DFT results

- HfV2O6 (space group P42/mnm), temperature: 300: self-consistent phonons (a learned potential corrected by r²SCAN+U, on DFT's structure as the potential relaxed it when warm) lowest static frequency in the superlattice at 300 K by SCPH in a potential corrected to r2SCAN+U -31 cm⁻¹, static frequency of the softest mode that doubles the cell at 300 K by SCPH in a potential corrected to r2SCAN+U -31 cm⁻¹, static frequency of the lowest optical mode at Γ at 300 K by SCPH in a potential corrected to r2SCAN+U 25 cm⁻¹, static frequency of the lowest optical mode at Γ, if it's polar, at 300 K by SCPH in a potential corrected to r2SCAN+U 25 cm⁻¹, anharmonicity σ, with zero-point motion, at 300 K by SCPH in a potential corrected to r2SCAN+U 0.33, volume at 300 K by SCPH in a potential corrected to r2SCAN+U 10.80 Å³ per atom